First-principles data

When C3 Ge2 Si3 Sn2 in R3m is calculated with r2SCAN, the ΔHf is 0.5 eV per atom.